First-principles data

compound; case; functional; remark; energy relative to AbbA BccB stacking [meV per unit cell]; interlayer spacing between the facing atomic planes [Å]; electrostatic potential step (vacuum above minus below) [mV]
bilayer of GaSe-type GaInS2 (S-Ga-In-S from the bottom) with its upper layer shifted 5/6 of the cell's long diagonal from AbbA AbbA stacking; sites lettered from the bottom, anions in capitals, AbbA BccB is at 1/3; r2SCAN+rVV10; not checked against measurements; 47.15; 3.489; -771.5